First-principles data

BLYP predicts that LaNi2SbN(100) surface in Cmcm (slab thickness = 3.8 Å) has a work function of 2.49 eV.

HSE gives a thin (110)-oriented layer of Ti3W2Zn (with a thickness of about 9 Å) a work function of 4.81 eV.

DFT-LDA gives TiNb2Mo3(100) surface in Cmm2 (slab thickness = 9.5 Å) a work function of 3.43 eV.

r²SCAN predicts that the (010) surface of LaPtAuAl5 in Imm2 (10.9 Å film) has a work function of 4.08 eV.

MS0 gives a thin (110)-oriented layer of CaCuBi (approximately 9 Å thick, with Ba on the outermost Ca sites) a work function of 2.02 eV.

HSE12 gives Y3RhIn2Al3(10-10) surface in P-62m (slab thickness = 18.5 Å) a work function of 3.57 eV.

HISS gives a thin (100)-oriented layer of Ru4Ni3 (slab thickness ca. 8 Å, Miller indices {221} referred to the underlying cubic lattice) a work function of 4.63 eV.

r2SCAN+D3(BJ)-ATM predicts that YPdAs(100) surface in Pnma (slab thickness = 6.9 Å) has a work function of 2.51 eV.

GGA-PBEsol gives Y2AuSi2(100) surface in P4/mbm (slab thickness = 6.8 Å) a work function of 3.21 eV.

r²SCAN gives the (110) surface of Nb2CrRuN2 in P4mm (8.5 Å film) a work function of 3.68 eV.

r2SCAN-L gives a 2D form of TaWMoSe6 in Cm (2 monolayers) a work function of 5.35 eV.

HSE gives a thin (100)-oriented layer of V2Al3 (slab thickness ca. 9 Å, Miller indices {310} referred to the underlying cubic lattice) a work function of 3.90 eV.

GGA-PBEsol predicts that Pd3Au2In2Sn(11-20) surface in R3m (slab thickness = 8.8 Å) has a work function of 4.46 eV.

mBEEF predicts that a thin (001)-oriented layer of Co2Pt (approximately 11 Å thick, with Fe on the outermost Co sites) has a work function of 5.07 eV.

GGA-PBEsol gives a (11-20) film of Co3Cu (about 7 Å thick ({110} on the underlying cubic axes), with Ag for the outermost Cu) a work function of 4.41 eV.

HSE predicts that the (010) surface of HfZr2N in Immm (8.8 Å film) has a work function of 3.33 eV.

WC gives RuNi4Al5(110) surface in C2/m (slab thickness = 7.7 Å) a work function of 4.43 eV.

HSE predicts that SrIrSi(001) surface in P213 (slab thickness = 9.7 Å) has a work function of 2.17 eV.

GGA-PBEsol gives Sc3SiTe2(010) surface in C2/m (slab thickness = 6.0 Å) a work function of 3.79 eV.

GGA-PBEsol predicts that Ba4PtP(001) surface in C2/c (slab thickness = 6.3 Å) has a work function of 2.36 eV.

GGA-PBEsol gives Ir2Si(001) surface in Pnma (slab thickness = 7.6 Å) a work function of 5.11 eV.

r²SCAN gives RuO3(11-20) surface in P6322 (slab thickness = 11.8 Å) a work function of 6.77 eV.

N12 predicts that TiMo6(001) surface in Fmmm (slab thickness = 15.4 Å) has a work function of 4.25 eV.

mBEEF predicts that AgAuSn(110) surface in F-43m (slab thickness = 9.0 Å) has a work function of 4.60 eV.

GGA-PBEsol predicts that Ca9In4(101) surface in I4/m (slab thickness = 14.7 Å) has a work function of 2.68 eV.

vdW-DF3-opt2 predicts that Ti3In(100) surface in I4/mmm (slab thickness = 4.0 Å) has a work function of 3.96 eV.

GGA-PBEsol predicts that Ti2GaSi3(010) surface in Amm2 (slab thickness = 3.6 Å) has a work function of 4.55 eV.

r²SCAN predicts that a thin (110)-oriented layer of MgYPdAu (with a thickness of about 12 Å) has a work function of 3.37 eV.

GGA-PBEsol predicts that a thin (11-20)-oriented layer of Pt2Al3 (with a thickness of about 8 Å) (remark: doubtful: the k-mesh, or the interpolation on it, may be too coarse) has a work function of 4.84 eV.

HSE predicts that Sc6Sn2O(0001) surface in P-3m1 (slab thickness = 5.1 Å) has a work function of 3.80 eV.

HSE predicts that the (110) surface of CsCl-type LaAg in Pm-3m (10.6 Å film) has a work function of 2.86 eV.

HSE predicts that Ca3La2(11-20) surface in R-3m (slab thickness = 7.5 Å) has a work function of 2.79 eV.